When HfPt2S6 (P3m1) is calculated with r2SCAN+rVV10, the density is 6.92 g/cm³, the energy above competing phases is 8 meV/atom and the cohesive energy is 5.04 eV/atom. We ran DFT (r2SCAN) on ZnB4P4 (R3m) and found that its density is 3.45 g/cm³, its energy above competing phases is 184 meV/atom, its cohesive energy is 4.67 eV/atom and its states at Fermi level is 0.17 per eV per atom. When the (010) surface of Cd2Se3S (Pc) is calculated with r2SCAN+rVV10, the surface energy is 0.4 J/m². We ran r2SCAN+rVV10 on thortveitite (O7Sc2Si2) (C2/m) and found that its bulk modulus is 175 GPa. Experimentally, BeTe (F-43m) has a band gap of 2.8 eV (indirect). When zinc-blende BeTe is calculated with evGW0, the computed band gap is 3.3 eV. We ran DFT (r2SCAN) on Ca3CdO4 (R-3m) and found that its static dielectric constant is 15. We ran r2SCAN+rVV10 on AsHg (P-3m1) and found that its shear modulus is 12 GPa and its Young's modulus is 32 GPa. When GePb3Tm5 (C2/m) is calculated with anisotropic Eliashberg theory in r2SCAN, the superconducting temperature by anisotropic Eliashberg theory in r2SCAN is 0.0 K. When GaInTe2 (R3m) (temperature: 300) is calculated with Boltzmann equation in r2SCAN+rVV10, the mean lattice thermal conductivity at 300 K by the Boltzmann equation in r2SCAN is 7.22 W/(m K), the lattice thermal conductivity in its worst direction at 300 K by the Boltzmann equation in r2SCAN is 1.29 W/(m K), the ratio of the best direction's lattice thermal conductivity to the worst's at 300 K by the Boltzmann equation in r2SCAN is 7.92, the mean width of the phonons, as a share of their frequency, at 300 K by the Boltzmann equation in r2SCAN is 0.85 % and the share of the lattice thermal conductivity that is tunnelling between modes at 300 K by the Boltzmann equation in r2SCAN is 0.31 %. When Sr3Bi2O (Pbam) (temperature: 300, bands: hse06, doping: 20) is calculated with Boltzmann transport at a constant relaxation time (r2SCAN's bands fitted to HSE06's, with spin-orbit coupling), the Seebeck coefficient with 10²⁰ holes per cm³ at 300 K from the bands alone is 88 μV/K, the conductivity mass with 10²⁰ holes per cm³ at 300 K is 0.48 mₑ, the complexity factor with 10²⁰ holes per cm³ at 300 K is 1.6, the peak power factor with holes at 300 K for 10 fs is 4.0 μW/(cm K²), the peak power factor with holes at 300 K for 10 fs along the best axis is 10.7 μW/(cm K²) and the ratio of the best axis's peak power factor with holes at 300 K to the worst axis's at that doping is 16.5. We ran r2SCAN+rVV10 on Ge4SiSn3 (Pmn21) and found that its volume is 26 Å³ per atom. When half-Heusler PtSnTh is calculated with DFT (r2SCAN), the volume is 26 Å³ per atom. We ran DFT (r2SCAN) on Ac4IrCSeI (P3m1) and found that its shear modulus is 20 GPa and its Young's modulus is 53 GPa. When CHfZr (C2/m) is calculated with r2SCAN, with independent particles, the film's extinction coefficient k at 365 nm is 1.73 and the film's refractive index n at 365 nm is 2.62. When Ba2O5W (P4mm) is calculated with DFT (r2SCAN), the electronic permittivity by r2SCAN is 3.62. When CsHf3SnBi4 (P6/mmm) (spin-orbit: if heavy) is calculated with the Boltzmann equation for a metal (r2SCAN, scaled by Ziman's formula, with PBEsol's spin-orbit correction), the phonon-limited resistivity at 77 K by Ziman's formula in r2SCAN, with any correction for spin-orbit coupling is 15.13 μΩ cm.